DFT results

HfAuCu4 in F-43m, at 8 GPa | PET-OMat-S (machine-learned potential) | volume: 13.2 Å^3/atom